[DD-RSH-CAM] zircon-type HfSiO4, copper-on-hafnium substitution (Cu_{Hf}): minimum Cu–O interatomic distance in charge state +1 = 1.89 Å, Cu off-site displacement, q = +1 = 0.47 Å, minimum Cu–O interatomic distance in charge state -2 = 2.10 Å, Cu off-site displacement, q = -2 = 0.06 Å, minimum Cu–O interatomic distance in charge state -3 = 2.21 Å, Cu off-site displacement, q = -3 = 0.00 Å